At the optB88-vdW//rev-vdW-DF2 level, the reaction CH* → C* + H* on Ir(111) precovered with 9.7 O per nm² (1.03 nm² cell) (remark: the same calculation in rev-vdW-DF2 missed its lab check on clean surfaces' barriers; the layer rearranges into a higher form than its reference, and a lower one may exist; the barrier may be too high, as the path starts above the reactants' lowest state; the search may have missed a lower arrangement of the layer) shows a barrier height from the adsorbed reactant to the transition state of 1.71 eV and a reverse barrier referenced to the products adsorbed separately of 0.11 eV.
At the r²SCAN+rVV10//rev-vdW-DF2 level, the reaction NHNH* → 2 NH* on Rh(100) (remark: the same calculation in rev-vdW-DF2 missed its lab check) shows a barrier height from the adsorbed reactant to the transition state of 0.91 eV and an apparent activation barrier, referenced to the gas-phase reactant of -2.57 eV.
At the RPBE//rev-vdW-DF2 level, the loss of one H atom from adsorbed CHCCC to the Al/Ru-terminated RuAl(110) surface, leaving CCCC* and H* shows a barrier height from the adsorbed reactant to the transition state of 0.69 eV.
At the rev-vdW-DF2 level, dissociation of adsorbed CH3NH into CH3N* and H* on Al-terminated Ni2Al3(10-11) (remark: this method missed its lab check) shows a barrier height from the adsorbed reactant to the transition state of 1.51 eV.
At the r²SCAN+rVV10//rev-vdW-DF2 level, WBr5(a) → WBr4(a) + Br(a) on Si-terminated t-WSi2(112) predosed to a coverage of 7.2 H atoms/nm² (1.24 nm² surface supercell) (remark: the same calculation in rev-vdW-DF2 missed its lab check on clean surfaces' barriers; the layer rearranges into a higher form than its reference, and a lower one may exist; the top lies below the separated reactants or products) shows a barrier height from the adsorbed reactant to the transition state of -0.31 eV and a TS energy shift, covered minus clean surface, gas-referenced of 1.50 eV.
According to optB88-vdW//rev-vdW-DF2, the reaction NiCp(NO)* → Ni(Cp)* + NO* on Al/Ni-terminated NiAl(110) precovered with 3.0 (Cp) per nm² (1.64 nm² cell) (remark: the same calculation in rev-vdW-DF2 missed its lab check on clean surfaces' barriers) has a barrier height from the adsorbed reactant to the transition state of 0.87 eV.
At the optB88-vdW//rev-vdW-DF2 level, the elementary step Mo(CH2CHCHCH2)3* → Mo(CH2CHCHCH2)2* + CH2CHCHCH2* on Mo(110) at an H precoverage of 11.4 nm⁻² (1.75 nm² surface supercell) (remark: the same calculation in rev-vdW-DF2 missed its lab check on clean surfaces' barriers; the barrier may be far too high, as the path may not begin at the reactant's lowest pose) shows a barrier height from the adsorbed reactant to the transition state of 1.50 eV and an apparent activation barrier, referenced to the gas-phase reactant of -1.22 eV.
At the optB88-vdW//rev-vdW-DF2 level, the reaction Ru(chd)(CO)3* → Ru(chd)(CO)2* + CO* on Ru(0001) precovered with 3.8 CO per nm² (1.59 nm² cell, chd: 1,3-cyclohexadiene) (remark: the same calculation in rev-vdW-DF2 missed its lab check on clean surfaces' barriers) shows a barrier height from the adsorbed reactant to the transition state of 0.08 eV, an apparent activation barrier, referenced to the gas-phase reactant of -3.46 eV and a TS energy shift, covered minus clean surface, gas-referenced of -0.12 eV.